With r2SCAN+rVV10, we obtain for isolated Ta(ads) at step B (triangular microfacet) of Rh(111) (remark: the adatom is metastable, as it's lower once it enters or rearranges the surface; the slab's magnetism may be an artefact) an energy at the step's foot relative to the terrace of -1.007 eV. With r2SCAN+rVV10, we obtain for isolated Pt(ads) at step B (triangular microfacet) of Co(0001) (remark: the adatom is metastable, as it's lower once it enters or rearranges the surface) an energy at the step's foot relative to the terrace of -1.010 eV. Calculations on a single Mo adatom at a B step (with a triangular microfacet) of Pd(111) with r2SCAN+rVV10 (remark: the adatom is metastable, as it's lower once it enters or rearranges the surface; functionals disagree on its spin; the slab's magnetism may be an artefact) yield an energy at the step's foot relative to the terrace of -1.419 eV. With r2SCAN+rVV10, we obtain for Ag adatom at a close-packed Al(100) step an energy at the step's foot relative to the terrace of -0.196 eV. Calculations on isolated Hf(ads) at step B (triangular microfacet) of Ag(111) with GGA-PBEsol (remark: the adatom is metastable, as it's lower once it enters or rearranges the surface) yield an energy at the step's foot relative to the terrace of -1.069 eV.